DFT results

crystal  symmetry  system  functional  remark  work function [eV]  experiment
aluminium (Al)  Fm-3m  (553) slab, unreconstructed (111) vicinal  RPBE on rescaled PBEsol geometries  not checked against measurements  3.99  Al (Fm-3m): work function 4.28 eV (clean metal electrode)